Computed values

compound; space group; system; method; remark; result
Al2F8Hf; C2/m; -1% (010) biaxial strain; hybrid DFT (HSE06); -; "computed lowest direct bandgap 4.041 eV; direction-averaged hole mass mh (harmonic mean) 2.045 m_e; strain-induced change in total energy 1.971 meV/atom; average in-plane stress (tensile positive) -1.862 GPa"
Mn5Sc4W; P4/mmm; -; DFT (r2SCAN); "doubtful; without LO-TO splitting"; ω_max(Γ) 242 cm⁻¹
BaCa2Ga2Zn2; R-3m; -; PET-OMat-S (machine-learned potential); -; ΔEf -0.3 eV per atom
Bi2GaSn; Fm-3m; -; AM05; -; mean atomic volume 26 Å³ per atom